4H-silicon carbide, Li on the C site (LiC), 4H structure, lithium relaxes away from the quasi-cubic carbon site to resemble an interstitial next to a vacancy, net charge +3, 1 × 10^20 defects/cm^3, ignoring scattering by free carriers, mean over all directions by PBEsol (partly with r2SCAN force constants) + T-matrix and Boltzmann transport (remark: the same calculation in r2SCAN missed its lab check on dopants that give free carriers; the defect's scattering is probably a little low; from a small supercell, whose images affect the defect strongly) → lattice thermal conductivity (T = 300 K, boundary mean free path Λb = 20 nm) 22.8 W/mK, lattice thermal conductivity (T = 300 K, boundary mean free path Λb = 100 nm) 44.7 W/mK, lattice thermal conductivity (T = 300 K, boundary mean free path Λb = 1000 nm) 73.3 W/mK